Simulation summary

diamond cubic Si in Fd-3m, interstitial Re, charge -1, spin 1, about Td symmetry, nucleus: Si with 4 Si at 2.35 to 2.36 Å, 4.49 Å from the atom with the most spin, mean of 12 alike by PBEsol on HSE06 geometries (remark: sensitive to the k-mesh) -> net spin on the atom (in its Voronoi cell) 0.013 electrons
monoclinic HfO₂ in P2₁/c, Va_O–N_O, charge 0, spin 1/2, on the O site with 4 Hf at a mean 2.20 Å and the O site with 3 Hf at a mean 2.08 Å, about C1 symmetry, nucleus: Hf with 7 O at 2.05 to 2.25 Å, 3.37 Å from the atom with the most spin by PBEsol on HSE06 geometries -> net spin on the atom (in its Voronoi cell) 0.006 electrons
α-quartz SiO₂, C_Si defect, charge -1, spin 1/2, about C1 symmetry, nucleus: Si with 4 O at 1.61 to 1.63 Å, 2.63 Å from the atom with the most spin by r²SCAN on HSE06 geometries (remark: this charge is never the stable one) -> net spin on the atom (in its Voronoi cell) 0.005 electrons
3C-SiC in F4̄3m, Va_C–N_C, 3C polytype, charge 0, spin 1/2, about Cs symmetry, nucleus: Si with 3 C at 1.87 to 1.92 Å and 1 Si at 2.64 Å, with the most spin, mean of 2 alike by PBEsol on HSE06 geometries -> net spin on the atom (in its Voronoi cell) 0.158 electrons